Calculations on samarium substituting for zinc (Sm_{Zn}) in tetragonal ordered Mg0.5Zn0.5Te [I-42d] with r2SCAN+rVV10 with HSE06 band edges (remark: further charges may be stable) yield a spectral width of the emission at room temperature (h⁺ capture, initial q = 0) of 0.23 eV.